DFT results

According to r²SCAN ΔSCF, Ga_Zn–N_O in InGaZnO4 (P2/m, monoclinic) (Ga and Zn ordered in rows, charge 0, on the O site with 2 Ga at 1.89 to 1.90 Å and 2 Zn at 1.99 to 2.34 Å, atom: O with 1 Ga at 2.00 Å and 3 In at 2.17 to 2.19 Å, 2.0 Å from the defect) (remark: such values missed their lab check) has an O 1s binding energy shift with respect to the corresponding site in the pristine bulk of 0.06 eV, a ΔE_B(O 1s) relative to the perfect-crystal O site average of -0.18 eV, an initial-state O 1s binding-energy shift with respect to the corresponding site in the pristine crystal of 0.06 eV and a screening contribution to the O 1s binding-energy shift with respect to the corresponding site in the pristine crystal of 0.00 eV.